According to DFT-LDA, Ga1 In1 Sb2 Se2 Te4 [Pm] (remark: doubtful: it includes the strain energy of another functional's geometry) has a formation energy of -0.2 eV/atom.